Simulation summary

With a mean-field microkinetic model on r²SCAN+rVV10//rev-vdW-DF2 (worse than guessing on published processes), we obtain for thermal ALD of molybdenum on Mo(110) with MoO<sub>2</sub>Br<sub>2</sub> as the precursor, followed by HI and then H<sub>2</sub> (doses: 10 Pa for 2 s then 100 Pa for 10 s then 100 Pa for 10 s, with 5 s purges) (remark: this model missed its lab check; saturation is unsure, as dense layers rebuild the surface; no growth of Mo, with solid MoI2 favoured; that may be false, as this functional puts deposition too far uphill) a net areal density of Mo atoms added per cycle at 100 °C of 0.00 atoms/nm².